First-principles data

Within RPBE//r2SCAN+rVV10, the ligand transfer F* + MoO2Cl2 → Cl* + MoO2FCl, which hands Cl to a top La atom (originally bonded to 9 F) on LaF3(0001) slab (surface area of 1.33 nm² per cell) (remark: r2SCAN+rVV10 missed its lab check on barriers; a higher saddle may lie on the way; a lower path may exist; a more strongly bound state lies off this path; other bonds change too) is found to have an overall activation energy with desorption included, taken as the largest climb from any state to a later one of 0.35 eV. An O atom (bonded to 1 In and 2 Zn; to 1 In and 3 Zn without the defect; 2.59 Å from the defect) at an O vacancy holding two H (charge 0; as one H on metal and a hydroxyl; the missing O was bonded to 2 In and 1 Ga; nearest metals Ga at 1.9 Å, In at 2.3 Å, In at 2.5 Å, Zn at 3.2 Å and Zn at 3.8 Å) in In-Ga-Zn oxide (amorphous, 5:1:6 metal atomic ratio) was studied in HSE06 on r2SCAN geometries (remark: such values missed their lab check; a learned potential made the glass; it may ionize in a larger cell; the sign means little, as η is near 1), where its ¹⁷O NMR quadrupolar coupling parameter C_Q equals -4.17 MHz. Within r2SCAN+rVV10, a bilayer of ZrSSe (Se-Zr-S from the bottom) on ZrSe2 in AbC CbA stacking (sites lettered from the bottom, anions in capitals, strained to a common lattice) (remark: not checked against measurements) is found to have a total energy relative to the AbC AcB stacking of 70.13 meV per unit cell, a d_int (distance between the layers' facing atomic planes) of 3.701 Å and a change in electrostatic potential from the bottom vacuum to the top vacuum of 94.5 mV. CH3CH2O on the (111) surface of rhodium precovered with 3.0 PF3 species per nm² (in-plane cell area 1.01 nm²) was studied in rev-vdW-DF2 (remark: this method missed its lab check on clean surfaces), where its formation energy (gas-phase references: CH4, H2O, H2) equals 1.11 eV and its weakening of adsorption relative to the clean surface (positive if weaker) equals -0.08 eV. Within B3LYP-D4/C-PCM, the Si-N bond-breaking reaction in wet etching of silicon nitride by aqueous F⁻ (cluster model Si(OH)3-NHSiH3) (4 additional explicit H₂O, etchant at 1 mol L⁻¹, associative reaction path) (remark: this method missed its lab check; ωB97M-V's Si-N barriers are far below those from measured etch rates) is found to have a Gibbs free energy increase at 25 °C between the two points that define the ωB97M-V barrier of 69.0 kJ mol⁻¹. A Zr atom (in C6H18N3Zr; bonded to 3 N, and to O and Cl of the surface) of the adsorbed product of the step O-H* + Zr(NMe2)4 → O-Zr(NMe2)3* + HNMe2 on α-Al2O3(0001) chlorinated to 5.1 terminal Cl and 5.1 bridging OH per nm² (at a coverage of 0.73/nm²) was studied in r2SCAN+rVV10 (remark: the product may have lower forms), where its shortest Zr–N bond length equals 2.00 Å, its largest bond length d(Zr–N) equals 2.29 Å, its length of the Zr-O bond to the substrate equals 2.48 Å, its length of the Zr-Cl bond to the substrate equals 2.61 Å and its z coordinate relative to the highest non-hydrogen atom of the slab without adsorbate equals 0.1 Å. Within binary-encounter-Bethe (BEB) theory on G0W0 levels//ωB97X-D3(BJ), gaseous S(O)H (name: hydridooxosulfur) (remark: not checked against measurements) is found to have a Maxwell-averaged electron ionisation rate coefficient ⟨σv⟩ at Te = 2 eV of 9.4e-17 m³/s, a Maxwell-averaged electron ionisation rate coefficient ⟨σv⟩ at Te = 3 eV of 8.5e-16 m³/s, a Maxwell-averaged electron ionisation rate coefficient ⟨σv⟩ at Te = 5 eV of 6e-15 m³/s and a Maxwell-averaged electron ionisation rate coefficient ⟨σv⟩ at Te = 10 eV of 3.3e-14 m³/s. Randomly distributed Al vacancies in cubic AlCo (space group Pm-3m) (6% of Al sites or 2.8 defects per 100 total sites, initial magnetic moments parallel) was studied in GGA-PBEsol, where its root-mean-square displacement of atoms from their ideal lattice positions equals 0.03 Å and its max. principal strain vs. ideal crystal of equal volume, any cell, ±2 % points equals 0.1 %. Within r²SCAN, TiAl (space group P4/mmm) (L10 structure, in uniaxial strain normal to (001), lateral lattice held) (remark: not checked against measurements; run without spin, though a magnetic state lies lower at the highest stress; approximate; only a few wavevectors were tested) is found to have a σ_true at first loss of stability (by phonon softening) of 9.00 GPa and a nominal tensile strain at the onset of instability of 5.4 %. Within optB88-vdW//rev-vdW-DF2, *IrO2 → *IrO + *O over Ir(100) (remark: the same calculation in rev-vdW-DF2 missed its lab check) is found to have an ETS − EIS, with the adsorbed reactant as initial state of 0.40 eV. Within r2SCAN+rVV10, La-doped polar orthorhombic Hf0.75Zr0.25O2 (Pca2₁) with La on 12.5% of cation sites and charge-compensating vacancies on 3.12% of O sites (zero stress, single Hf21Zr7La4O62 SQS, lowest-energy unconstrained switching path found, 32 f.u. reversed) (remark: not checked against measurements) is found to have a polarization switching barrier of 79.9 meV per formula unit. one Zr atom on free-standing pristine monolayer GaSe (where it lands) was studied in r2SCAN+rVV10 (remark: the atom pulls one of the sheet's from its place), where its Bader charge of Zr equals 1.75 e, its Hirshfeld-partitioned spin magnetization on Zr equals 0.00 μB, its net magnetic moment (spin) equals 0.0 μB, its minimum Zr–Se distance equals 2.50 Å and its minimum Zr–Ga distance equals 2.65 Å.